AgSi₂P₃ (space group Cm) by DFT-r2SCAN => a-axis length 6.674 Å, b 11.32 Å, lattice constant c 3.694 Å, crystal density 3.669 g/cm3, average nearest-neighbor distance 2.263 Å, mean interatomic distance between silver and its 4 nearest neighbouring atoms 2.474 Å
Zr₄AgZn (space group P4/mmm) by DFT-r2SCAN => a-axis length 3.278 Å, lattice constant c 11.63 Å, crystal density 7.152 g/cm3, average nearest-neighbor distance 2.968 Å, minimum distance between any two atoms 2.907 Å
indium(III) sulfide (space group Fddd) by DFT-r2SCAN => a-axis length 7.538 Å, b 10.77 Å, lattice constant c 22.73 Å
Au₂SeCl₂ (space group P1̄), Bi replacing Se (BiSe), 25% Bi substitution by r2SCAN+D3(BJ) => a-axis length 3.793 Å, b 7.248 Å, lattice constant c 8.847 Å, average distance from the dopant site to its 4 nearest neighbors 2.812 Å, per-atom volume change ΔV/V_0 1.088 %